Formula  Space group  Theory  Remark  E_f [eV per atom]  expt.
rhombohedral CaZn₂SO₆  R3̄  r2SCAN+D3(BJ)  -  -1.70  -
NiB  Cmcm  rev-vdW-DF2  -  -0.25  formation enthalpy = -46.4 kJ/mol (orthorhombic, 298 K)
monoclinic SrSnS₂  P2₁/m  GGA-PBEsol  -  -1.32  -
tetragonal Sc₃SiO  P4/mbm  MS-B86bl  -  -1.48  -
cubic Sr₂YAuO₆  Fm3̄m  DFT-LDA  -  -2.47  -
trigonal Pb₅SnSe₃Te₃  P3m1  revTPSS  doubtful: it includes the strain energy of another functional's geometry  -0.45  -
trigonal Ca₃NbSn₂O₉  P3̄m1  HSE  -  -2.28  -
rhombohedral HgGa₄P₄Se  R3m  HSE  -  -0.45  -
monoclinic ordered In₀.₅Al₀.₂₅Ga₀.₂₅Te  Cm  GGA-PBEsol  -  -0.27  -
MgLaScCd  F-43m  DFT-LDA  -  -0.17  -
monoclinic ordered In₂S₀.₅Se₀.₅Te₂  Pm  DFT-LDA  -  -0.35  -
LuZnNO  P4/mmm  HSE  -  -1.67  -
hexagonal SrPdCd  P6̄m2  HSE  doubtful: it includes the strain energy of another functional's geometry  -0.57  -
Ta4FeCo  I422  HSE  -  0.14  -
rhombohedral BaPbSSe  R3m  r²SCAN  -  -1.52  -
rhombohedral ordered HgSe₀.₈Te₀.₂  R3m  HSE  -  -0.30  -